We ran r2SCAN meta-GGA on tetragonal TiDySi (space group P4/nmm, #129) and found that its shear modulus is 60.1 GPa, its Young's modulus is 149 GPa, its Poisson ratio (ν) is 0.24, its mass per unit volume is 6.43 g/cm^3, its bulk modulus of elasticity is 94.7 GPa and its universal anisotropy index A^U is 0.71.
When monoclinic Al2ZnZr2 (space group C2/m, #12) is calculated with r2SCAN meta-GGA, the shear modulus is 62.9 GPa, the Young's modulus is 159 GPa, the Poisson ratio (ν) is 0.27, the mass per unit volume is 5.41 g/cm^3, the bulk modulus of elasticity is 113 GPa and the universal anisotropy index A^U is 1.4.
We ran r2SCAN+rVV10 on monoclinic ScYSe3 (space group C2/m, #12) and found that its shear modulus is 33.5 GPa, its Young's modulus is 82.4 GPa, its Poisson ratio (ν) is 0.23, its mass per unit volume is 4.76 g/cm^3, its bulk modulus of elasticity is 50.7 GPa and its universal anisotropy index A^U is 0.13.
We ran r2SCAN meta-GGA on Ag5BiSe4 (space group Immm) and found that its shear modulus is 12.7 GPa, its Young's modulus is 35.4 GPa, its Poisson ratio (ν) is 0.40, its mass per unit volume is 7.31 g/cm^3, its bulk modulus of elasticity is 58.3 GPa and its universal anisotropy index A^U is 1.5.